As1 Ge1 P1 Zn1 (I2_12_12_1) | r²SCAN | largest electro-optic tensor element rij: 3.63 pm/V | largest EO figure of merit n³r: 147 pm/V | max. EO figure of merit n³r/εr (εr parallel to the field): 11.0 pm/V